{"formula": "θ-Al2O3", "case": "vacancy-H pair (V_Al–H_i), charge +1, spin 3/2, on the Al site with 4 O at a mean 1.77 Å, about Cs symmetry, nucleus: Al with 6 O at 1.85 to 2.01 Å, 1.91 Å from the atom with the most spin, mean of 2 alike", "xc": "PBEsol on HSE06 geometries", "quadrupole coupling eQVzz/h of ²⁷Al [MHz]": 3.29, "net spin on the atom (in its Voronoi cell) [electrons]": -0.005}
{"formula": "wurtzite AlN", "sg": "P63mc", "case": "C on N's site next to Zn on Al's site, charge -1, spin 1/2, about C3v symmetry, nucleus: Al with 4 N at 1.86 to 1.90 Å, 4.89 Å from the atom with the most spin, mean of 3 alike", "xc": "PBEsol on HSE06 geometries", "quadrupole coupling eQVzz/h of ²⁷Al [MHz]": -1.61, "net spin on the atom (in its Voronoi cell) [electrons]": 0.005}